Calculated properties

formula  symmetry  system  functional  remark  result
tetragonal Nb4N5(110) slab  I4/m, #87  top layer N, then Nb  DFT (r2SCAN)  -  work function φ 3.67 eV
orthorhombic TiCaN2(010) slab  Pmmn, #59  top layer TiCaN2, then TiCaN2  DFT (r2SCAN)  -  E_surf 1.28 J/m^2
BiNbO4  Cmc21  (010) surface, ending in O over Bi  DFT (r2SCAN)  -  isotropic part of the surface stress tensor (positive for tension) -2.9 N/m
GaSb  -  defect pair of tellurium on the antimony site and an antimony monovacancy  hybrid DFT (HSE06)  the host may rearrange around Te_Sb–v_Sb(+2); Te_Sb–v_Sb can rearrange into a lower defect  total magnetization for charge state q = +2 0 μ_B
InGa3As4  P-43m  As on In's site, in the growth that favours it most  r2SCAN+rVV10 with HSE06 band edges  -  E_form (EF at midgap) 1.22 eV
hexagonal LuHI2  P63/mmc, #194  -  r2SCAN+rVV10  -  ionization potential of the 2D sheet 6.14 eV; single-layer electron affinity 2.36 eV; out-of-plane distance between a layer's outermost nuclei 4.16 Å; single-layer strain on separation from the parent crystal 0.0 %; layer-to-layer distance in the crystal 7.69 Å; shortest interlayer contact distance d_min 4.19 Å
B20 RuSi(111) slab  -  top layer Ru, then 3 Si, from the bulk band edges  DFT (r2SCAN)  -  IP 4.76 eV
Al2O3  Pna21  O vacancy, site 4a at 0.02 0.17 0.14, in the growth that favours it most  r2SCAN with HSE06 band edges  -  E_form (EF at midgap) 1.29 eV
diamond-cubic C  -  Cl_{i} diffusion, charge state -1  RPA+ on r2SCAN's orbitals  The program warned of excitonic_instability at the lowest form or on the highest hop, so an electronic state may not be the lowest; At the highest saddle the closed shell isn't the lowest electronic state; If the spin changes on the way, to 2 unpaired electrons, the barrier in r2SCAN could be as low as 2.56 eV; If the spin changes on the way, to 2 unpaired electrons, the barrier in HSE06 could be as low as 2.89 eV; r2SCAN's own value at that k-point differs by 0.40 eV from that with the cell's usual sampling, so the defect's levels disperse or its state differs; not checked against measurements  migration energy for three-dimensional diffusion 2.86 eV
tetragonal ordered CuIn0.5Al0.5Se2  I-42m, #121  neodymium on the indium site, in the growth that favours it most  r2SCAN with HSE06 band edges  -  E_form (EF at midgap) 1.04 eV
orthorhombic Sc2SeS2(011) slab  Immm, #71  top layer S, then Sc  DFT (r2SCAN)  -  E_surf 0.41 J/m^2
boron subarsenide (B6As)  -  sulfur on the arsenic site  r2SCAN with HSE06 band edges  -  zero-phonon line for hole capture in charge state 0 1.96 eV; dFC (hole capture, initial charge state 0) 0.35 eV; average vibrational quantum for hole capture by a center of charge 0 44 meV; HR factor S, lower limit (h⁺ capture, charge state 0) 8.0; classical hole capture barrier from the configuration coordinate diagram (initial charge 0) 1.85 eV; Eem (radiative h⁺ capture, initial charge 0) 1.61 eV
CdTe  -  defect pair of arsenic on the tellurium site and arsenic on the tellurium site  hybrid DFT (HSE06)  a lower state of As_Te–As_Te(-1) may be missing  total magnetization for charge state q = -1 1 μ_B
trigonal Fe2MnI6Br2  P-3, #147  -  hybrid DFT (HSE06)  -  calculated monolayer band gap 1.99 eV
tetragonal ordered Hf0.5Zr0.5Au2(100) slab  P4/mmm, #123  top layer a half-occupied layer of HfAu2, then ZrAu2  DFT (r2SCAN)  -  work function φ 4.29 eV
monoclinic NbRbOBr4  C2, #5  -  r2SCAN+rVV10  -  calculated monolayer band gap 2.14 eV; calculated Eg,dir (monolayer) 2.19 eV
hexagonal Al12Ru4Y3(0001) slab  P63/mmc, #194  top layer 3 Al, then Ru4Al2 and, on the other side, top layer Y3Al4, then 3 Al  DFT (r2SCAN)  -  mean E_surf 1.78 J/m^2; directionally averaged mean tensile surface stress f 0.7 N/m
MgAgAs-type PtErSb(100) slab  -  top layer Pt, then ErSb  DFT (r2SCAN)  -  work function φ 3.76 eV
monoclinic Ir3Si5(011) slab  P21/c, #14  top layer Si, then a half-occupied layer of Si, a half-occupied layer of Ir4Si2, Ir, a half-occupied layer of Si, Si, Si and IrSi, from the bulk band edges  hybrid DFT (HSE06)  -  IP 5.23 eV
Cu2TiSe3  C2/m  Ce on Cu's site, site 4i at 0.04 0 0.16  r2SCAN with HSE06 band edges  further charges may be stable  unpaired-electron count n_unp at a net charge of +2 1
triclinic C16H12CoN8  P-1, #2  -  hybrid DFT (HSE06)  -  calculated monolayer band gap 3.42 eV
InF3  R-3c  (01-12) surface, ending in half a plane of F over F and In  DFT (r2SCAN)  -  outward relaxation of surface F atoms relative to the slab center -0.09 Å
hexagonal Tb3WO9B  P63, #173  fluorine on the oxygen site, site 6c at 0.2 0.73 0.67  r2SCAN with HSE06 band edges  further charges may be stable  zero-phonon line for hole capture in charge state 0 3.59 eV; dFC (hole capture, initial charge state 0) 0.93 eV; average vibrational quantum for hole capture by a center of charge 0 78 meV; HR factor S, lower limit (h⁺ capture, charge state 0) 11.9; classical hole capture barrier from the configuration coordinate diagram (initial charge 0) 1.90 eV; Eem (radiative h⁺ capture, initial charge 0) 2.66 eV
hexagonal diamond Si  -  hydrogen at an interstitial site, in the growth that favours it most  r2SCAN with HSE06 band edges  -  E_form (EF at midgap) 2.26 eV
monoclinic PdSe2  P21/c, #14  fluorine on the selenium site  hybrid DFT (HSE06)  -  acceptor ionization energy (0/−) 0.65 eV; Ec − ε(0/−) 0.39 eV
hexagonal Os2Mg4LiH13  P63/mmc, #194  scandium on the magnesium site, site 4f at 1/3 2/3 0.55  hybrid DFT (HSE06)  further charges may be stable  ε(+/0) − Ev 3.88 eV; donor ionization energy (+/0) 0.71 eV; acceptor ionization energy (0/−) 4.41 eV; Ec − ε(0/−) 0.18 eV
AgZr2(PO4)3  R-3c  O vacancy, site 36f at 0.02 0.2 0.2, in the growth that favours it most  r2SCAN with HSE06 band edges  further charges may be stable  E_form (EF at midgap) 3.20 eV
Ni3Sn-type InTi3(10-11) slab  -  top layer TiIn, then 2 Ti  DFT (r2SCAN)  -  outward relaxation of surface In atoms relative to the slab center 0.04 Å; outward relaxation of surface Ti atoms relative to the slab center -0.18 Å
YZn0.267Mg0.733  Pm-3m, #221  configurationally random alloy  DFT (r2SCAN)  -  volume 26.3 A^3/atom
Ba2Ir3O10  C2/m  -  DFT (r2SCAN)  -  ΔEf -1.49 eV/atom
Gd5Ru2  C2/c  (001) surface, ending in GdRu over Gd  DFT (r2SCAN)  -  isotropic part of the surface stress tensor (positive for tension) 0.9 N/m
orthorhombic Sr2Si  Pnma, #62  lithium on the strontium site, site 4c at 0.15 0.25 0.58, in the growth that favours it most  r2SCAN with HSE06 band edges  -  formation energy (charge 0, Fermi level at VBM) 1.05 eV; formation energy (charge -1, Fermi level at VBM) 1.06 eV